{"formula": "InGeTe₃", "sg": "P-31m", "case": "free-standing 2D crystal, 2L", "xc": "HSE06+D3(BJ)", "electron affinity χ [eV]": 4.29}
{"formula": "yttrium aluminum oxide (Y₃AlO)", "sg": "R-3m", "case": "Sn_Al, 1 out of 7", "xc": "PBEsol", "ΔE_sub [eV]": -0.70}
{"formula": "Fe-Co-Al compound Fe₄CoAl₂", "sg": "R-3m", "xc": "EAM (force field)", "K_0 [GPa]": 137}
{"formula": "sodium iron aluminum hydride (NaFeAlH₆)", "sg": "P312", "case": "Oᵢ (q = 0), 72 atoms/cell", "xc": "WC", "total magnetic moment per cell [Bohr magnetons]": 2}
{"formula": "yttrium gallium tin germanide (Y₂GaSnGe)", "sg": "Cm", "xc": "optPBE-vdW", "density of states N(E) averaged over approximately E_F ± 0.4 eV [states/eV per atom]": 0.518}
{"formula": "L21 MnCo₂Al", "case": "Zn_Mn, 1 out of 8", "xc": "TM", "density of states N(E) averaged over approximately E_F ± 0.4 eV [states/eV per atom]": 0.703, "spin polarisation in the vicinity of the Fermi level [%]": 39.20, "total magnetic moment per cell [Bohr magnetons]": 29.52, "largest local magnetic moment (spin contribution) [Bohr magnetons]": 2.732}
{"formula": "V₁₂Mo₂SiGe", "sg": "Fm-3", "xc": "PBEsol", "E_f [eV atom⁻¹]": -0.22}
{"formula": "Mg-Y-Pt compound Mg₄YPt₂", "sg": "P4₂/mnm", "case": "V_Pt (q = 0), 28 atoms/cell", "xc": "PBEsol", "density of states N(E) averaged over approximately E_F ± 0.4 eV [states/eV per atom]": 0.549}
{"formula": "manganese copper oxide (Mn₄CuO₈)", "sg": "C2/m", "xc": "PBEsol", "magnetic moment per atom [Bohr magnetons per atom]": 0.85}
{"formula": "La4BiAsSe2", "sg": "P2/m", "case": "Pb substituting for Bi, 16.7% Pb", "xc": "r2SCAN", "lattice parameter along the a axis [Å]": 7.642, "cell parameter along the b axis [Å]": 4.445, "cell length c [Å]": 7.730, "average of the 6 shortest interatomic distances from the doping site [Å]": 3.173, "per-atom volume change ΔV/V_0 [%]": 0.045}
{"formula": "magnesium zinc nickel oxide (Mg₂ZnNiO₄)", "sg": "Cmmm", "xc": "OFR2", "remark": "not the ground state", "calculated electronic band gap [eV]": 0.86}
{"formula": "LaSnSbO₆", "sg": "P312", "xc": "r2SCAN", "remark": "doubtful", "m_h* (harmonic average over directions) [m_e]": 2.957}